We ran DFT (r2SCAN) on the (101) Bi2O2Se surface (I4/mmm) (t_film = 7.4 Å) and found that its average nearest-neighbor distance is 2.302 Å, its slab thickness between the outermost nuclei is 5.838 Å and its shortest interatomic contact is 2.137 Å.
When a 2D sheet of NbSSe (R3m) (4 ML) is calculated with PBE+D3(BJ), the average nearest-neighbor distance is 2.507 Å, the thickness t measured between outermost atomic centres is 21.43 Å and the average interlayer spacing is 6.058 Å.
We ran DFT-PBE on the (10-10) surface of δ′-NbN (P63/mmc) (7.7 Å film) and found that its average nearest-neighbor distance is 2.152 Å, its slab thickness between the outermost nuclei is 6.441 Å and its shortest interatomic contact is 2.123 Å.
We ran DFT-PBE on the (100) SiGeN2O surface (P21) (t_film = 14.5 Å) and found that its average nearest-neighbor distance is 1.705 Å, its slab thickness between the outermost nuclei is 13.04 Å and its shortest interatomic contact is 1.623 Å.
We ran PBE+D3(BJ) on a 2D sheet of W2MoS5Se (Cm) (2 ML) and found that its average nearest-neighbor distance is 2.417 Å, its thickness t measured between outermost atomic centres is 9.445 Å and its average interlayer spacing is 6.122 Å.
When a 2D sheet of 2H-TaS2 (2 ML) is calculated with PBE+D3(BJ), the average nearest-neighbor distance is 2.470 Å, the thickness t measured between outermost atomic centres is 9.173 Å and the average interlayer spacing is 6.031 Å.
When the (110) zircon-type HfSiO4 surface (t_film = 4.6 Å) is calculated with DFT-PBEsol, the average nearest-neighbor distance is 1.727 Å, the slab thickness between the outermost nuclei is 4.229 Å and the shortest interatomic contact is 1.641 Å.
When a (100) surface slab of ZrTiSi2 (roughly 8 angstroms thick, using the ordered phase's crystallographic axes, outermost titanium atoms replaced by niobium) is calculated with DFT-PBE, the average nearest-neighbor distance is 2.515 Å, the thickness t measured between outermost atomic centres is 5.823 Å and the nearest-neighbour distance from a substitution site to the rest of the slab is 2.500 Å.
When a 2D sheet of InSbSe3 (R3m) (2 ML) is calculated with PBE+D3(BJ), the average nearest-neighbor distance is 2.766 Å, the thickness t measured between outermost atomic centres is 15.84 Å and the average interlayer spacing is 9.274 Å.
We ran DFT-PBE on the (100) surface of Co2NiSi6 (Immm) (5.7 Å film) and found that its average nearest-neighbor distance is 2.307 Å, its slab thickness between the outermost nuclei is 3.830 Å and its shortest interatomic contact is 2.294 Å.
We ran DFT-PBE on the (110) half-Heusler TiNiSi surface (t_film = 5.9 Å) and found that its average nearest-neighbor distance is 2.341 Å, its slab thickness between the outermost nuclei is 3.934 Å and its shortest interatomic contact is 2.324 Å.
We ran DFT-PBE on the (10-10) wurtzite InSb surface (t_film = 4.0 Å) and found that its average nearest-neighbor distance is 2.842 Å, its slab thickness between the outermost nuclei is 2.272 Å and its shortest interatomic contact is 2.842 Å.
We ran DFT-PBEsol on the (110) TaP surface (I41md) (t_film = 5.9 Å) and found that its average nearest-neighbor distance is 2.454 Å, its slab thickness between the outermost nuclei is 4.860 Å and its shortest interatomic contact is 2.352 Å.
We ran rev-vdW-DF2 on a 2D sheet of CuCrTe2 (P-4m2) (2 ML) and found that its average nearest-neighbor distance is 2.632 Å, its thickness t measured between outermost atomic centres is 9.501 Å and its average interlayer spacing is 6.072 Å.
We ran DFT-PBE on the (100) InGaP2 surface (Pmn21) (t_film = 8.1 Å) and found that its average nearest-neighbor distance is 2.401 Å, its slab thickness between the outermost nuclei is 6.716 Å and its shortest interatomic contact is 2.325 Å.
We ran DFT-PBEsol on a (001) surface slab of PtNi2 (t_film ≈ 12 Å, surface ∥ parent {110}_cubic, outermost Ni → Ru) and found that its average nearest-neighbor distance is 2.543 Å, its thickness t measured between outermost atomic centres is 10.31 Å and its nearest-neighbour distance from a substitution site to the rest of the slab is 2.550 Å.
When a 2D sheet of InTeI (P21/c) (2 ML) is calculated with r2SCAN+D3(BJ), the average nearest-neighbor distance is 2.755 Å, the thickness t measured between outermost atomic centres is 12.15 Å and the average interlayer spacing is 7.234 Å.
When the (001) surface of NiB (Cmcm) (7.4 Å film) is calculated with DFT-PBEsol, the average nearest-neighbor distance is 1.925 Å, the slab thickness between the outermost nuclei is 5.844 Å and the shortest interatomic contact is 1.784 Å.
We ran DFT-PBEsol on the (11-20) surface of NiAl3 (R-3m) (5.7 Å film) and found that its average nearest-neighbor distance is 2.463 Å, its slab thickness between the outermost nuclei is 4.351 Å and its shortest interatomic contact is 2.313 Å.
When the (100) surface of SrFe2O3 (Cmmm) (5.8 Å film) is calculated with DFT-PBEsol, the average nearest-neighbor distance is 1.997 Å, the slab thickness between the outermost nuclei is 4.000 Å and the shortest interatomic contact is 1.857 Å.
When the (100) IrCoGeSi surface (P21) (t_film = 4.6 Å) is calculated with DFT (r2SCAN), the average nearest-neighbor distance is 2.385 Å, the slab thickness between the outermost nuclei is 3.170 Å and the shortest interatomic contact is 2.301 Å.
We ran DFT-PBE on the (11-20) Ti3HfCN3 surface (R3m) (t_film = 4.6 Å) and found that its average nearest-neighbor distance is 2.069 Å, its slab thickness between the outermost nuclei is 3.279 Å and its shortest interatomic contact is 1.991 Å.
We ran DFT-PBEsol on the (100) SnSiO4 surface (Pmn21) (t_film = 4.4 Å) and found that its average nearest-neighbor distance is 1.738 Å, its slab thickness between the outermost nuclei is 4.622 Å and its shortest interatomic contact is 1.550 Å.
We ran DFT (LDA) on the (11-20) surface of MnBi (P63/mmc) (6.2 Å film) and found that its average nearest-neighbor distance is 2.742 Å, its slab thickness between the outermost nuclei is 4.167 Å and its shortest interatomic contact is 2.716 Å.